DFT results

Formula; Space group; Method; Formation energy [eV/atom]
ScRhIr5SnB; #44; r²SCAN; -0.5
Cu3OCl2; #15; r2SCAN+U; -0.6